DFT results

According to PBEsol, the (001) surface plane of CoCu2 intermetallic (I4/mmm, no. 139) (5.5 Å thin film) has a density of states within about 0.2 eV of the Fermi energy of 0.889 states/eV per atom, a spin polarisation near the Fermi level of -61.30 % and a highest spin magnetic moment among all atomic sites of 1.677 μ_B.
At the GFN1-xTB (tight binding) level, neutral C on the Si site (CSi) (site 7 of 7) in CSi7 (P1, no. 1) (-0.75% biaxial epitaxial strain on (001) (ordered-phase indexing), 32-atom simulation cell) shows a density of states within about 0.4 eV of the Fermi energy of 0.093 states/eV per atom.
According to SCAN, the (11-20) surface plane of In2AsSb (P3m1, no. 156) (8.9 Å thin film) has a CBM depth below vacuum of 3.89 eV.
At the PBEsol level, SnCa2P2Cl2 (Pm, no. 6) shows an arithmetic mean of the Voigt and Reuss shear moduli of 12.16 GPa and a Hill Young's modulus EH of 32.41 GPa.
According to rev-vdW-DF2, Bi on the Cu site (BiCu) in CuSn3O4 (copper tin oxide) (P4mm, no. 99) (site fraction 1/4) (remark: doubtful: the average over energy may be far from the value at the Fermi level itself, and can even change the other way) has a density of states within about 0.4 eV of the Fermi energy of 0.104 states/eV per atom.
At the PBE level, the (10-10) surface of α-Zr (P63/mmc) (8.3 Å film) shows a calculated VBM–CBM gap of 0.00 eV. In the lab, bulk Zr (hexagonal, P63/mmc) shows a band gap of 0 eV (a metal, no gap).
According to MS2, P on the Si site (PSi) (next to 4 Sn) in SiSn (R3m, no. 160) (6.25% P doping) has a density of states within about 0.4 eV of the Fermi energy of 0.175 states/eV per atom.
According to PBE, SiGe (Fm-3m, no. 225) has a bulk modulus of 83 GPa.
According to PBE, the (11-20) surface plane of In4As3Sb (P3m1, no. 156) (6.7 Å thin film) has a specific surface energy of 0.37 J m⁻².
At the LDA level, a neutral Ge vacancy in GeSi3 (P3m1) (36-atom cell, Ge-rich) shows an E_f of 3.18 eV.
At the PET-OMat-S (machine-learned potential) level, the (110) surface plane of Sc2InN3 (scandium indium nitride) (I4/mmm, no. 139) (4.6 Å thin film) shows a specific surface energy of 0.91 J m⁻².
According to PBE+D3, the (11-20) surface plane of Sn2SiGe3 (P3m1, no. 156) (H-passivated thin film, t = 6.3 Å) has a CBM depth below vacuum of 3.18 eV.
According to PBE, Sr on the Na site (SrNa) (11-fold site) in Na3As-type Na3Sb (site fraction 1/18) (remark: doubtful: it includes the strain energy of another functional's geometry) has a ΔE_sub of 0.05 eV.
According to PBE, a neutral vacant Ge site (VGe) in Ge2SiC (P-4m2, no. 115) (32-atom host supercell, chemical potentials taken from the elemental phases) (remark: doubtful: it includes the strain energy of another functional's geometry) has an E_f of 1.38 eV.
At the B3LYP level, Sc2GaAlN4 (scandium gallium aluminum nitride) (P3m1, no. 156) shows a calculated VBM–CBM gap of 4.45 eV.
According to PBE, In on the Al site (InAl) in B2 AlNi (site fraction 1/16) has a density of states within about 0.4 eV of the Fermi energy of 0.418 states/eV per atom.
According to PBEsol, Mg on the Sc site (MgSc) in Sc2InAl2N5 (scandium indium aluminum nitride) (R-3m, no. 166) (25% Mg doping) (remark: doubtful) has a total magnetization of the cell of 0.231 μ_B and a highest spin magnetic moment among all atomic sites of 0.091 μ_B.
At the SevenNet-l3i5+D3(BJ) (machine-learned potential) level, Cd on the In site (CdIn) (site 1 of 2) in gamma-InSe (R3m, no. 160) (site fraction 1/14) shows a ΔE_sub of 0.44 eV.
According to PBE, In2Ga2AlAs5 (indium gallium aluminum arsenide) (Cm, no. 8) has a mean interatomic distance between arsenic and its 4 nearest neighbouring atoms of 2.565 angstrom.
According to PBEsol, a slab model of the (11-20) surface of CaKCO3F (about 8 Å thick, with sulfur in place of the outermost oxygen) has an E_vac − E_VBM of 5.54 eV.
At the PBE0@PBE level, the (110) surface plane of SiO2 (I-4, no. 82) (12.5 Å thin film) shows a calculated VBM–CBM gap of 6.37 eV. As measured, bulk SiO2 (phase not stated) has a band gap of 9.0 eV (indirect).
At the PW91 level, Li2CuAlAs2 (lithium copper aluminum arsenide) (R3m, no. 160) shows a density of states within about 0.2 eV of the Fermi energy of 0.059 states/eV per atom.
According to HSE03, GeSiO4 (Cmmm, no. 65) has a calculated VBM–CBM gap of 4.84 eV.
According to PBE, Hf3Ge3N8 (Imm2, no. 44) has an a-axis length of 6.002 angstrom, a b-axis lattice constant of 6.273 angstrom and a lattice parameter c of 9.092 angstrom.